Simulation summary

RPBE on r2SCAN geometries run on Cd (cadmium metal) in P63/mmc, (0001) lamella of four cubic-stacked layers, two-interface total (remark: not checked against measurements) finished: planar fault energy = 48.7 mJ/m²
LDA on r2SCAN geometries run on ZnTe (zinc telluride) in F-43m, (111) ISF, 2% in-plane biaxial compression (remark: not checked against measurements) finished: planar fault energy = 15.2 mJ/m²